DFT results

Li3Bi (P63/mmc), (0001) surface, 12.7 Å film | hybrid DFT (HSE06) | electron affinity 2.09 eV
NaAgO (I4/mmm), (110)-oriented surface, 13.2 Å thin film | DFT-PBEsol | electron affinity 2.54 eV
CdHgSSe (R3m), (11-20)-oriented surface, 4.3 Å thin film | DFT-PBE | electron affinity 4.12 eV
4H-Ge (P63/mmc), (0001) surface, 20.0 Å film, hydrogen-capped | HSEsol | electron affinity 4.13 eV
brucite MgH2O2 (P-3m1), 2D sheet, layer count 2 | r²SCAN+D4 | electron affinity 0.62 eV
AgCl (P63mc), (10-10) surface, 7.3 Å film | DFT-PBE | electron affinity 4.65 eV [experiment: AgCl (Fm-3m): electron affinity 3 eV]
FeSbO4, slab model of the (110) surface, ~7 Å thick, indexed on the ordered crystal's axes | DFT-PBE | electron affinity 6.02 eV
Cd2SSe (R-3m), (11-20)-oriented surface, 8.0 Å thin film | DFT-PBE | electron affinity 4.92 eV